{"compound": "Cl-covered diamond(100) at 15.8 Cl atoms/nm², starting from the clean (2×1) symmetric-dimer surface", "system": "1.01 nm² cell", "method": "r²SCAN+rVV10", "remark": "a rebuilt layer, which a real surface needn't reach; r2SCAN+rVV10's magnetism here may be an artefact", "mean net atomic charge (Bader) of added Cl with 1 C neighbours [e]": -0.19, "⟨d(Cl–C)⟩ for added Cl bonded to 1 C [Å]": 1.766}